First-principles data

Calculations on Co2Fe2Ni3 (space group Cm) with DFT (r2SCAN) yield a formation energy from the elements of -0.04 eV/atom.
With PET-OMat-S (machine-learned potential), we obtain for CrRuIrGa (space group R3m) a formation energy from the elements of -0.26 eV/atom.
Calculations on ordered Ga0.5Al0.5S (space group I4/mcm) with MACE-MPA-0 (machine-learned potential) yield a formation energy from the elements of -0.73 eV/atom.
With vdW-DF2, we obtain for MoCu4 (space group I4/m) a formation energy from the elements of 0.30 eV/atom.